[HSE06 hybrid DFT] Ba4N2BrI in C2/m, monoclinic (remark: doubtful): me* = 0.55 m₀
[TASK] Ga2Mg2S5 in P-3m1, trigonal, 2D sheet, number of layers: 1: me* = 0.25 m₀
[r2SCAN+D3(BJ)] GaAlIn4Te2Se4 in Cm, monoclinic: me* = 0.15 m₀
[r2SCAN meta-GGA] Tl2BeSiTe4 in I-42m, tetragonal: me* = 0.41 m₀
[r2SCAN meta-GGA] BiKSSe in R3m, rhombohedral: me* = 0.23 m₀
[TASK] Ti2ZrHfS8 in C2/m, monoclinic (remark: doubtful): me* = 0.68 m₀
[r2SCAN meta-GGA] SnBe2SiAs4 in I-4, tetragonal: me* = 0.30 m₀
[r2SCAN+rVV10] Sn2HfS5Se in Cm, monoclinic: me* = 0.82 m₀
[r2SCAN meta-GGA] Rh4Ti4As3P in P-43m, cubic: me* = 0.61 m₀
[DFT (PBEsol)] SrB2SnS6 in P-1: me* = 0.91 m₀
[DFT (PBEsol)] Cs2BeO2 in C2/m: me* = 0.39 m₀
[r2SCAN+D4] Cs2KRbAs6 in Fmm2 (remark: doubtful): me* = 0.55 m₀
[HSE06+D3] SbSeCl in R-3m, rhombohedral, 2D sheet, thickness of 2 layers: me* = 0.19 m₀
[DFT-LDA] HfGa2CdO6 in P-3m1, trigonal: me* = 0.29 m₀
[TASK] Al2In2PSb2As in Cmm2, orthorhombic: me* = 0.17 m₀
[r2SCAN meta-GGA] Lu2CaO4 in Cmcm, orthorhombic: me* = 0.71 m₀